{"formula": "MoCrN2", "sg": "P4/mmm, #123", "case": "lattice parameters set to CrNbN2 values", "xc": "GGA-PBEsol", "magnetization M [μB per atom]": 0.5}
{"formula": "Li2Mn3GaO8", "sg": "R-3m", "xc": "LDA+U", "magnetization M [μB per atom]": 0.7}
{"formula": "Cr3Se4", "case": "freestanding sheet, uniaxial strain of -1% parallel to the shortest primitive vector", "xc": "PW91", "magnetization M [μB per atom]": 1.4}
{"formula": "Co3FeS8", "sg": "R-3, #148", "xc": "PBE+U", "magnetization M [μB per atom]": 0.4}
{"formula": "Ni8FeCo7", "sg": "Fmmm, #69", "xc": "r²SCAN+rVV10", "magnetization M [μB per atom]": 1.4}
{"formula": "TiMo2HfO8", "sg": "P2/m, #10", "case": "+1% uniaxial strain parallel to [001]", "xc": "GGA-PBEsol", "magnetization M [μB per atom]": 0.3}
{"formula": "NiCo2Fe3", "sg": "P4/mmm, #123", "xc": "LDA", "magnetization M [μB per atom]": 2.0}
{"formula": "CrMo3N4", "sg": "C2/m, #12", "case": "pressure: 15 GPa", "xc": "GGA-PBEsol", "magnetization M [μB per atom]": 0.0}
{"formula": "AuCo4Al5", "sg": "Cm", "xc": "GGA-PBEsol", "magnetization M [μB per atom]": 0.1}
{"formula": "CrFeCuGa", "sg": "P4mm", "xc": "GGA-PBEsol", "magnetization M [μB per atom]": 0.0}
{"formula": "WVO5", "sg": "Pmn2_1, #31", "case": "ε_biax = +2.4% in the (001) plane, all other strains zero", "xc": "LDA", "magnetization M [μB per atom]": 0.1}
{"formula": "Zn3NiGe2O8", "sg": "Pmc2_1, #26", "xc": "PBE+U", "magnetization M [μB per atom]": 0.1}
{"formula": "NiMn2Cs3O6", "sg": "P1, #1", "xc": "PBE+U", "magnetization M [μB per atom]": 0.2}
{"formula": "OsTl2Br6", "sg": "Fm-3m, #225", "xc": "r²SCAN", "magnetization M [μB per atom]": 0.2}
{"formula": "Al2CoIr", "sg": "P4/mmm, #123", "case": "+2.4% uniaxial strain parallel to [100]", "xc": "r²SCAN", "magnetization M [μB per atom]": 0.1}
{"formula": "PbGeMo2Te6", "sg": "R3, #146", "case": "+1% equibiaxial strain in (0001)", "xc": "LDA", "magnetization M [μB per atom]": 0.4}